DFT results

| crystal | symmetry | method | zz component of the Mn electric-field-gradient tensor in its principal axis system [×10²¹ V/m²] | η_Q(Mn) | magnitude of the Mn quadrupole coupling constant [MHz] | max. NQR freq. (Mn) [MHz] | zz component of the Si electric-field-gradient tensor in its principal axis system [×10²¹ V/m²] | η_Q(Si) |
|---|---|---|---|---|---|---|---|---|
| YbMnSi2O7 | C2 | r²SCAN+U | 5.98 | 0.03 | 47.7 | 14.3 | 2.60 | 0.79 |